Calculated properties

When a neutral palladium vacancy defect (VPd) in BaPdSb$_2$ (space group P2$_1$/m, No. 11) (32-atom cell) is calculated with r2SCAN+SOC, the electronic density of states near the Fermi level (within about 0.4 eV) is 0.382 states/eV per atom. We ran GAM on a cobalt-for-nickel substitution (CoNi) in nickel aluminate (NiAl$_2$O$_4$) (space group Fd-3m, No. 227) (12.5% Co) (remark: doubtful: the cells may differ in a second way, such as a distortion that only some of them made, so their differences needn't come from the stated change) and found that its electronic density of states near the Fermi level (within about 0.4 eV) is 0.442 states/eV per atom. We ran HSE12s on Ag substituting for Pb in Ca5Pb3 (space group P63/mcm) (1 in 12) and found that its electronic density of states near the Fermi level (within about 0.4 eV) is 0.407 states/eV per atom. When Sn$_2$Pt$_3$S$_3$Se$_7$ (space group P3m1, No. 156) is calculated with DFT-r2SCAN, the electronic density of states near the Fermi level (within about 0.4 eV) is 0.114 states/eV per atom. When Ca$_2$Cu$_4$PtGe$_3$ (space group P-4m2, No. 115) is calculated with HSE12s, the electronic density of states near the Fermi level (within about 0.4 eV) is 0.307 states/eV per atom. When a neutral silver vacancy defect (VAg) (site 3 of 3) in Ba$_6$Ag$_5$Ga (space group C2/m, No. 12) (24-atom cell) is calculated with r2SCAN+SOC, the electronic density of states near the Fermi level (within about 0.4 eV) is 0.790 states/eV per atom. We ran DFT (LDA) on Pb substituting for Zr in ZrNb2CN2 (space group P-3m1) (1 in 4) and found that its electronic density of states near the Fermi level (within about 0.4 eV) is 0.353 states/eV per atom. We ran DFT-r2SCAN on a neutral nickel vacancy defect (VNi) (site 2 of 7) in PtNi$_{14}$Cu (space group Amm2, No. 38) (48-atom cell) and found that its electronic density of states near the Fermi level (within about 0.4 eV) is 1.151 states/eV per atom, its spin polarization ratio near the Fermi energy is -71.98 % and its maximum local spin moment is 0.808 μB. We ran DFT-PBEsol on a nitrogen-for-carbon substitution (NC) (site 5 of 6) in TiMo$_3$Si$_2$C$_6$ (space group P3m1, No. 156) (1 in 24) (remark: doubtful: the cells may differ in a second way, such as a distortion that only some of them made, so their differences needn't come from the stated change) and found that its electronic density of states near the Fermi level (within about 0.4 eV) is 0.411 states/eV per atom. We ran optB86b-vdW on Co$_2$NiCuAl$_4$ (space group Pmm2, No. 25) and found that its electronic density of states near the Fermi level (within about 0.4 eV) is 0.415 states/eV per atom. We ran HISS on NbPt$_8$ (space group I4/mmm, No. 139) and found that its electronic density of states near the Fermi level (within about 0.4 eV) is 0.624 states/eV per atom. We ran DFT-HSE06 on B substituting for C in Zr4CN3 (space group P-1) (1 in 4) and found that its electronic density of states near the Fermi level (within about 0.4 eV) is 0.238 states/eV per atom. We ran r2SCAN+SOC on Rh substituting for Al (6-fold site) in delta-Pd2Al3 (space group P-3m1) (1 in 27) and found that its electronic density of states near the Fermi level (within about 0.4 eV) is 0.310 states/eV per atom. We ran DFT-PBEsol on a cobalt-for-iron substitution (CoFe) (site 4 of 4) in Fe$_{15}$Ni (space group Pm-3m, No. 221) (1 in 30) and found that its electronic density of states near the Fermi level (within about 0.4 eV) is 0.989 states/eV per atom, its spin polarization ratio near the Fermi energy is 10.00 %, its net spin magnetisation per cell is 69.23 μB and its maximum local spin moment is 2.363 μB. When a hafnium-for-titanium substitution (HfTi) in H-phase Ti$_2$AlC (1 in 16) is calculated with DFT-HSE06, the electronic density of states near the Fermi level (within about 0.4 eV) is 0.267 states/eV per atom. When TiPd$_{14}$Sn (space group P4/mmm, No. 123) is calculated with HISS, the electronic density of states near the Fermi level (within about 0.4 eV) is 0.529 states/eV per atom. When a copper-for-platinum substitution (CuPt) in LaIrPtGa$_2$ (space group Cmme, No. 67) (1 in 6) is calculated with DFT-r2SCAN, the electronic density of states near the Fermi level (within about 0.4 eV) is 0.475 states/eV per atom. When a neutral C interstitial in CaCu7O12 (space group Im-3) (40-atom cell) is calculated with HISS, the electronic density of states near the Fermi level (within about 0.4 eV) is 0.137 states/eV per atom. When a silver-for-zinc substitution (AgZn) (site 1 of 3) in Ca$_2$Zn$_3$Al (space group Cm, No. 8) (8.33% Ag) is calculated with TASK, the electronic density of states near the Fermi level (within about 0.4 eV) is 0.385 states/eV per atom. We ran DFT-HSE06 on Sc$_9$Bi$_3$C$_2$N (space group P-3m1, No. 164) and found that its electronic density of states near the Fermi level (within about 0.4 eV) is 0.585 states/eV per atom and its mixing energy relative to Sc$_3$BiN and Sc$_3$BiC in the Pm-3m structure is -1.435 meV per atom. When Sn substituting for Cu (site 2 of 2) in Cu3SbSe4 (space group I-42m) (1 in 12) is calculated with WC, the electronic density of states near the Fermi level (within about 0.4 eV) is 0.434 states/eV per atom. We ran DFT-PBEsol on an indium-for-palladium substitution (InPd) (site 1 of 3) in Sr$_2$Pd$_4$CuSn$_3$ (space group P-4m2, No. 115) (1 in 16) and found that its electronic density of states near the Fermi level (within about 0.4 eV) is 0.503 states/eV per atom. When an arsenic-for-cobalt substitution (AsCo) in MnCo$_2$Ge (space group Fm-3m, No. 225) (25% As) is calculated with DFT (LDA), the electronic density of states near the Fermi level (within about 0.4 eV) is 0.911 states/eV per atom, the spin polarization ratio near the Fermi energy is -25.11 %, the net spin magnetisation per cell is 8.182 μB and the maximum local spin moment is 2.982 μB. When a neutral Zn vacancy (5-fold site) in Ca2Zn3GaGe4 (space group P-4m2) (30-atom cell) is calculated with optPBE-vdW, the electronic density of states near the Fermi level (within about 0.4 eV) is 0.288 states/eV per atom.